DFT results

Within DFT (PBEsol), the (110) surface of CSi2 [Imma] (5.1 Å film) is found to have a CBM depth below vacuum of 4.21 eV.
The (001) surface of Ni [Fm-3m] (5.2 Å film) was studied in DFT (PBEsol), where its mean nearest-neighbor separation equals 2.414 angstrom, its film thickness measured between the outermost atomic centers equals 3.364 angstrom and its shortest interatomic distance equals 2.414 angstrom.